Computed values

[HSE06] Pt3Pd3V2 (Pmmm, #47): computed band gap = 0.00 eV
[HSE06@PBE] Cs3RbI4 (Im-3m): computed band gap = 4.52 eV
[HSE06] KLiInAs (R3m): computed band gap = 1.10 eV
[M06-HF] orthorhombic Bi2Se3 (Pnma), +1.5% biaxial strain in the (001) plane, other dimensions held (remark: doubtful: the step to a band edge, which was taken from another method's bands, may not hold here): computed band gap = 5.97 eV [experimental value: unstrained Bi2Se3 (tetradymite, R-3m): band gap = 0.27 eV (298 K)]
[HSE06] Cu2Ba2AsSbF2 (P4mm, #99), -2.4% (001) biaxial strain: computed band gap = 0.00 eV
[rev-vdW-DF2] C4H8N3O4As (P1, #1), P = 2 GPa: computed band gap = 3.32 eV
[PBEsol] Ni2Ru6Sc3Mg (R3m, #160), at the lattice parameters of YSc3Ru6Ni2: computed band gap = 0.00 eV
[r2SCAN] LiNbO3-type TiZnO3 (R3c, #161), strained +1.5% in shear between [0001] and [1-100]: computed band gap = 3.23 eV [experimental value: unstrained TiZnO3 (R-3): band gap = 3.06 eV]
[LDA] Pt6InSb (P4/mmm): computed band gap = 0.00 eV
[HSE06] CrSnInF6 (P3, #143): computed band gap = 3.53 eV
[HSE06] AuNaSe2 (C2/m, #12): computed band gap = 0.00 eV
[rev-vdW-DF2] alpha-MoO3 (Pnma, #62), +1.6% (010) biaxial strain: computed band gap = 2.03 eV [experimental value: unstrained MoO3 (orthorhombic layer structure, Pbnm, Pnma): band gap = 3.05 eV (298 K)]